Calculated properties

## quadruple perovskite CaMn$_{3}$V$_{4}$O$_{12}$
PBEsol+DMFT at 600 K, paramagnetic results
DMFT instantaneous local magnetic moment: 4.026 μ_B
long-lived local magnetic moment (DMFT): 3.96 μ_B
energy gap from paramagnetic DMFT: 0.0 eV

## KRuO4 (space group I41/a)
PBEsol+DMFT at 600 K, paramagnetic results
DMFT instantaneous local magnetic moment: 1.721 μ_B
long-lived local magnetic moment (DMFT): 0.56 μ_B
energy gap from paramagnetic DMFT: 0.0 eV

## Ir1 La2 O6 (space group P2$_{1}$/c)
PBEsol+DMFT at 600 K, paramagnetic results
DMFT instantaneous local magnetic moment: 2.287 μ_B
long-lived local magnetic moment (DMFT): 1.87 μ_B
energy gap from paramagnetic DMFT: 0.4 eV

## layered perovskite Sr$_{2}$RuO$_{4}$ (space group I4/mmm)
r²SCAN+DMFT at 600 K, paramagnetic results
DMFT instantaneous local magnetic moment: 1.741 μ_B
long-lived local magnetic moment (DMFT): 0.89 μ_B
energy gap from paramagnetic DMFT: 0.0 eV

## perovskite GdTiO$_{3}$
r²SCAN+DMFT at 600 K, paramagnetic results
DMFT instantaneous local magnetic moment: 1.306 μ_B
long-lived local magnetic moment (DMFT): 0.90 μ_B

## Ba2 Cu1 Ir1 O6 (space group I4/m)
PBEsol+DMFT at 600 K, paramagnetic results
DMFT instantaneous local magnetic moment: 0.948 μ_B
long-lived local magnetic moment (DMFT): 0.83 μ_B
energy gap from paramagnetic DMFT: 0.0 eV

## Sr2RhO4 (space group I4/mmm)
r²SCAN+DMFT at 600 K, paramagnetic results
DMFT instantaneous local magnetic moment: 1.355 μ_B
energy gap from paramagnetic DMFT: 0.0 eV

## In2 Te4 V1 (space group P$\bar{3}$m1)
r²SCAN+DMFT at 600 K with a fixed double counting, paramagnetic results
DMFT instantaneous local magnetic moment: 3.178 μ_B
long-lived local magnetic moment (DMFT): 3.03 μ_B

## Ga1 Ir1 O6 Sr2 (space group C2/m)
r²SCAN+DMFT at 600 K, paramagnetic results
DMFT instantaneous local magnetic moment: 1.852 μ_B
long-lived local magnetic moment (DMFT): 1.38 μ_B
energy gap from paramagnetic DMFT: 0.0 eV

## Bi1 O6 Os1 Sr2 (space group C2/m)
PBEsol+DMFT at 600 K, paramagnetic results
DMFT instantaneous local magnetic moment: 2.701 μ_B
long-lived local magnetic moment (DMFT): 2.41 μ_B
energy gap from paramagnetic DMFT: 0.4 eV